formula & symmetry & functional & energy offset between the first and second valence bands [eV] \\
\hline
LaCoS3 (lanthanum cobalt sulfide) & Pnma, no. 62 & DFT-r2SCAN & 0.14 \\
kalsilite KAlSiO4 & P31c, no. 159 & DFT-r2SCAN & 0.00 \\